r2SCAN run on CrWN2 (space group Pmm2), -1.6% isotropic strain within the (001) plane finished: distance from tungsten to the furthest atom in its first coordination sphere = 2.120 Å, strain perpendicular to the (001) plane = 1.015 %
LDA run on NaCl-type YSe, [001] axis strained uniaxially by -0.8% finished: electronic DOS in a window of about ±0.2 eV centered on the Fermi energy = 0.472 states/eV per atom, average electron speed at the Fermi level = 8.738 10⁵ m/s, E_strain = 0.996 meV/atom, tension-positive uniaxial stress = -1.857 GPa
PBEsol run on CuSbF6 (space group Fm-3m) finished: electronic DOS in a window of about ±0.2 eV centered on the Fermi energy = 0.311 states/eV per atom, spin polarization around the Fermi energy = -60.41 %, largest local magnetic moment (spin contribution) = 0.136 μ_B
r2SCAN+D3(BJ) run on HfSe3 (space group Cmcm), +1% isotropic strain within the (010) plane finished: atomic volume = 24.2 Å³ per atom
PBEsol+DMFT run on BeFeSi (space group I4mm), keeping the BeOsSi lattice finished: largest lasting magnetic moment of any d shell in the paramagnetic regime = 0.139 μ_B, maximum equal-time d-shell moment = 1.645 μ_B
PBEsol run on BaCuTeO6 (space group P312) finished: electronic DOS in a window of about ±0.2 eV centered on the Fermi energy = 0.556 states/eV per atom
rigid-ion Morse (force field) run on CaZn2O3 (space group Immm), at 10 GPa finished: atomic volume = 10.4 Å³ per atom
PBEsol run on Zr10NbW (space group P-1) (remark: without LO-TO splitting) finished: highest-frequency Γ mode without LO–TO splitting = 189 cm⁻¹
HISS run on In6GaSb7 (space group R3) finished: computed electronic band gap = 0.76 eV
PBEsol run on Pt2PdCo3 (space group P3m1) finished: atomic volume = 13.0 Å³ per atom
r2SCAN-L run on SnGeO3 (space group R-3) finished: electron effective mass m* = 0.93 m_0
WC run on AlMn (space group P4/mmm), +2.4% biaxial strain in the (001) plane (remark: not the ground state) finished: electronic DOS in a window of about ±0.4 eV centered on the Fermi energy = 1.542 states/eV per atom, largest local magnetic moment (spin contribution) = 1.726 μ_B; vs experiment: unstrained AlMn (τ, P4/mmm): ordered moment = 1.94 μB (for Mn)